Calculated properties

Ir2Rh3NiPt (P-1) by vdW-DF3-opt2 → DOS near EF (about ±0.4 eV) 1.376 states/eV per atom
Sr4PdZn3 (Pmm2), aluminum dopant on a zinc site (site 3 of 3), substituted fraction x = 1/12 by HSE → DOS near EF (about ±0.4 eV) 0.581 states/eV per atom
Ca2CuO3 (Immm), phosphorus dopant on a copper site, substituted fraction x = 1/5 by r²SCAN → DOS near EF (about ±0.4 eV) 0.122 states/eV per atom
ScCoNiGa (F-43m), hafnium dopant on a scandium site, substituted fraction x = 1/8 by HSE → DOS near EF (about ±0.4 eV) 0.293 states/eV per atom, spin polarization P close to the Fermi level 36.12 %, M_tot per cell 9.861 μ_B, maximum atom-resolved spin moment 1.615 μ_B
Sr2Cu4SnGe3 (P-4m2), neutral Cu-on-Sn antisite, 40-atom cell by DFT-LDA → DOS near EF (about ±0.4 eV) 0.412 states/eV per atom
La2Au3Cu (Pmm2), neutral lanthanum-on-gold antisite (next to 3 Au), supercell of 24 atoms by vdW-DF3-opt1 → DOS near EF (about ±0.4 eV) 0.747 states/eV per atom
Ta2Ru (P-3m1), gold dopant on a ruthenium site, substituted fraction x = 1/12 by DFT-LDA → DOS near EF (about ±0.4 eV) 0.608 states/eV per atom
YCo2P2 (P-3m1), neutral missing phosphorus atom, supercell of 30 atoms by r²SCAN → DOS near EF (about ±0.4 eV) 0.688 states/eV per atom
TaMo2Si6 (C222) by sX-LDA → DOS near EF (about ±0.4 eV) 0.235 states/eV per atom
Y6P3TeSe2 (P-1), chlorine dopant on a phosphorus site (site 2 of 2), substituted fraction x = 1/9 by r²SCAN+SOC → DOS near EF (about ±0.4 eV) 0.342 states/eV per atom
Ag3Zn4Al4 (P-1), neutral Ag vacancy (next to 2 Ag, 5 Al and 5 Zn), 33-atom cell by optB88-vdW → DOS near EF (about ±0.4 eV) 0.316 states/eV per atom
Ba2ZrCrO6 (Fm-3m), indium dopant on a chromium site, substituted fraction x = 1/4 by HSE → DOS near EF (about ±0.4 eV) 0.285 states/eV per atom, spin polarization P close to the Fermi level 59.03 %, M_tot per cell 5.012 μ_B, maximum atom-resolved spin moment 1.698 μ_B
BaMg2AuSi (I4mm), cadmium dopant on a gold site, substituted fraction x = 1/5 by HSE12s → DOS near EF (about ±0.4 eV) 0.361 states/eV per atom
TiPtAl5 (P4/mmm), germanium dopant on an aluminum site (12-fold site), substituted fraction x = 1/20 by GGA-PBEsol → DOS near EF (about ±0.4 eV) 0.510 states/eV per atom
Au2Zn3 (P-3m1), Pd substituting for Au, 1 in 18 by MVS → DOS near EF (about ±0.4 eV) 0.332 states/eV per atom
Ir8Al7Co (I4/mmm), close pair by r²SCAN+rVV10 → DOS near EF (about ±0.4 eV) 0.160 states/eV per atom, spin polarization P close to the Fermi level -4.00 %, M_tot per cell 5.248 μ_B, maximum atom-resolved spin moment 2.103 μ_B